First-principles data

Formula	Space group	System	Method	Remark	Result
TiZrN2	P-6m2	+2% biaxial strain in the (10-10) plane	LDA	-	c-axis length 5.331 Å; crystal density 6.502 g/cm^3; average nearest-neighbour interatomic distance 2.156 Å; shortest Ti–neighbor distance in the first coordination shell 2.132 Å; distance from Ti to its farthest first-shell neighbor 2.177 Å; out-of-plane strain ε⊥ for the (10-10) orientation -1.107 %
SnPt2Te6	-	sheet	LDA	-	conduction band minimum below the vacuum level 4.57 eV
monoclinic GaSc₅N₆	C2/m	+1.5% shear, axes [001] and [010]	SevenNet-0 (machine-learned potential)	-	E_strain 0.803 meV per atom; shear stress component 1.537 GPa
orthorhombic VMnO₄	Pmn2₁	+2.25% shear, axes [100] and [001]	GGA-PBE	-	DOS within ~0.4 eV of EF 0.336 states/eV per atom; spin polarization near the Fermi level 67.08 %; largest local magnetic moment (spin contribution) 2.476 μ_B; E_strain 0.353 meV per atom; shear stress component 1.141 GPa
monoclinic Al₂Ga₂SbAs₃	Cm	-	PET-OMat-S (machine-learned potential)	-	formation energy from the elements -0.33 eV per atom
monoclinic Ga₃ScMg₂O₈	Cm	-	GGA-PBE	-	conduction-band effective mass 0.30 m_e
tetragonal ordered Mg₀.₅Zn₀.₅O	P4/mmm	+2% uniaxial strain parallel to [100]	rigid-ion Morse (force field)	-	lowest ω_opt(Γ) (< 0 if imaginary) 190.9 cm^-1
cubic Zr₂Sc₂O₇	Fd-3m	-	r2SCAN+D3(BJ)	-	formation energy from the elements -3.58 eV per atom
tetragonal ordered Sn₀.₅Si₀.₅C	P-4m2	+1% biaxial strain in (100), no Poisson relaxation	MS2	-	calculated smallest valence-to-conduction band gap at the same k-point 2.131 eV
orthorhombic Al₄NiCo₂Ir	Pmmm	biaxial ε∥ = -2.25%, (001) plane	GGA-PBEsol	-	distance from Co to its farthest first-shell neighbor 2.470 Å; out-of-plane strain ε⊥ for the (001) orientation 3.502 %
zinc-blende Si₀.₅Ge₀.₅	-	biaxial ε∥ = +2.4%, (110) plane	GGA-PBEsol	-	E_strain 13.62 meV per atom; average in-plane stress (tensile positive) 4.233 GPa
hexagonal Au₅Ba	P6/mmm	-	LDA	doubtful: the k-mesh, or the interpolation on it, may be too coarse	DOS within ~0.2 eV of EF 0.487 states/eV per atom